[r²SCAN + spin-orbit coupling + Boltzmann transport with a constant mean free path] Al3Ni2Y (P6/mmm, hexagonal), r2SCAN-relaxed structure (remark: the same calculation in r2SCAN missed its lab check; the mean Hall coefficient's sign depends on the scattering that is assumed): normal Hall coefficient at 295 K (low field along a, negative for n-type conduction) = 1.54 ×10⁻¹⁰ m³/C, low-field ordinary Hall coeff. (295 K, B ∥ c, n-type negative) = -10.4 ×10⁻¹⁰ m³/C, direction-averaged initial slope dρ_H/dB of the ordinary Hall resistivity at 295 K (negative if electron-like) = -2.42 ×10⁻¹⁰ m³/C
[scalar-relativistic PBE0] an isolated pair of neutral C and N atoms, lowest electronic state found, relative to the separate atoms (remark: not checked against measurements): pair interaction energy at an interatomic distance of 0.6 Å = 67.46 eV, pair interaction energy at an interatomic distance of 0.7 Å = 30.09 eV, pair interaction energy at an interatomic distance of 0.8 Å = 9.775 eV, pair interaction energy at an interatomic distance of 0.9 Å = -0.724 eV, pair interaction energy at an interatomic distance of 1 Å = -5.676 eV
[ωB97M-V//ωB97X-D3(BJ)] gas-phase dissociative electron attachment e⁻ + YH(NHMe)2 → YH(NHMe)⁻ + NHMe (remark: not checked against measurements): E_th (thermochemical, 0 K) = 3.20 eV
[optB88-vdW//r²SCAN+rVV10] a-Al2O3 with an OH site density of 7.2 sites/nm², tetraisopropoxohafnium adsorbed, 2.22 nm² surface unit cell (remark: not checked against measurements; includes a surface proton's move; one patch of a glass that a learned potential made; the slab has a lower form): energy change on adsorption of the intact molecule (negative if bound) = -2.82 eV
[RPBE on rescaled rev-vdW-DF2 geometries] substitutional O at a site 2.1 Å below the Ru(0001) surface, O does not stay on-site when relaxed (remark: the same calculation in rev-vdW-DF2 missed its lab check on pure metals): energy to replace one ruthenium atom with oxygen, using gaseous H2O minus H2 as the source and solid ruthenium as the sink = 3.95 eV, segregation energy ΔE_seg referenced to a like site 4.2 Å beneath the surface (negative values favour this site) = -0.11 eV
[HSE06] substitutional F on the O site in amorphous In-Zn-O (In:Zn = 5:1) (remark: a learned potential made the glass; not checked against measurements; the sites that gave a value needn't be typical): standard deviation σ of the site-resolved reaction energies for filling oxygen vacancies of charge +2 from ½F2 to give defects of charge +1 with the Fermi level at the bottom of the conduction band = 0.50 eV, standard deviation σ of the site-resolved reaction energies for filling oxygen vacancies of charge 0 from ½F2 to give defects of charge +1 with the Fermi level at the bottom of the conduction band = 0.72 eV
[r²SCAN] amorphous InGaZnO4 (cooled at 270 K/ps), O atom (bonded to 2 Ga and 1 Zn at 1.83 to 1.92 Å), defect-free, quenched sample 3 (remark: such values missed their lab check; a learned potential made the glass): oxygen-17 quadrupolar coupling C_Q = 5.60 MHz, quadrupolar asymmetry parameter η_Q = 0.27
[HISS] monoclinic HfO2 (P2_1/c, monoclinic), Au_i, net spin moment: 0 μB for charge +1, 1 μB for charge 0 (remark: one charge is never the lowest (negative U); the host also self-traps holes; such barriers missed their lab check, and real ones can be far lower): non-radiative hole-capture barrier by Marcus theory, starting from charge state 0 = 2.47 eV
[HSE06-D3(BJ)//r²SCAN+rVV10 with a ωB97M-V cluster correction] a-SiO2 (1.4 free OH nm⁻²), etch step (*O)3Si(OH) + HF(g) + HF(g) → (*O)3SiF + HF(g) + H2O(g) (HF replacing OH, with a second HF as the proton's relay), at the silicon atom originally bound to oxygen at 1.62, 1.63, 1.65 and 1.66 Å, with the 1.62 Å bond being cleaved, 1.45 nm² slab model (remark: r2SCAN+rVV10 missed its lab check on barriers; a higher saddle may lie on the way; one patch of a glass that a learned potential made; one site of one small amorphous model; the surface is metastable, as it has a lower form): activation energy from the adsorbed state = 0.99 eV, transition-state energy relative to the separated reactants = -0.30 eV, reverse barrier height measured from the adsorbed product state = 0.55 eV, overall barrier height (greatest energy of any state above any preceding one, desorption steps included) = 1.11 eV
[r²SCAN+rVV10] bare TiN(100) slab, H2O adsorbed on a full inhibitor layer of pyridine (bound by pyridine → C5H4N* + ½ H2; 4.5 per nm²), 1.78 nm² surface unit cell: change in the surface-normal dipole moment per cell on adsorption, positive if its positive end is on the vacuum side = 0.06 e Å, ΔWF upon adsorption = -0.06 eV, ΔE_ZPE of adsorption = 0.10 eV, adsorption entropy ΔS_ads at 250 °C and 1 bar, harmonic approximation = -154 J/(mol K)
[r²SCAN] zinc-blende SiGe (F-43m, cubic), Zn_Si, ordered phase of the alloy, minimum-energy defect configuration at each q (remark: not checked against measurements): P_min (q = 0), lowest principal value of the elastic dipole tensor P_ij (P > 0 for expansion) = -1.1 eV, median of the three elastic dipole tensor eigenvalues for the defect with charge 0 (positive when the crystal tends to expand) = -1.1 eV, largest eigenvalue of the defect force-dipole tensor at charge 0 (positive when the defect expands the lattice) = 6.4 eV
[B3LYP-D4/C-PCM with no outer waters] aqueous [ZrF3(OH)(H2O)4], dodecahedral, singlet: O-H bond distance (most positive H) = 0.971 Å, E_ZPE = 305.5 kJ mol⁻¹, Zr coordination number = 8
[optB88-vdW//rev-vdW-DF2] the reaction CF3C(O)CC(O)CF2O* → CF3C(O)CC(O)CFO* + F* on Cu(111) (remark: not checked against measurements): ΔE_rxn (species adsorbed separately) = -0.45 eV
[r²SCAN with HSE06 band edges] anatase TiO2 (I41/amd), Sc on Ti's site, with the pure elements as reservoirs (remark: not checked against measurements): E_form (E_F at midgap) = 0.65 eV, most stable charge state with the Fermi level at midgap = -1 e
[r²SCAN] Ta_i in amorphous Ta36Si14N50, inserted into the largest voids, then relaxed, average over sites (remark: not checked against measurements; a learned potential made the glass; the glass settled further at some sites): solution energy with respect to elemental bulk Ta = -0.37 eV
[PBE0-D3(BJ)] gas-phase reaction Cr(acac)3 + NH3 → Cr(NH2)(acac)2 + Hacac, acac: acetylacetonato: transition-state imaginary wavenumber (magnitude) = 320 cm^-1, N···H separation in the TS structure for the bond undergoing scission = 1.686 Å, Cr···O separation in the TS structure for the bond undergoing scission = 2.131 Å, forming O-H bond length in the transition state = 1.045 Å, forming Cr-N bond length in the transition state = 1.948 Å